Sc6PtSn2 (P-62m, No. 189)
functional: r2SCAN meta-GGA
orbital-resolved DOS at EF for Sc 3d (eV⁻¹ per Sc atom): 0.86
orbital-resolved DOS at EF for Pt 5d (eV⁻¹ per Pt atom): 0.15
orbital-resolved DOS at EF for Sn 5s (eV⁻¹ per Sn atom): 0.007
orbital-resolved DOS at EF for Sn 5p (eV⁻¹ per Sn atom): 0.28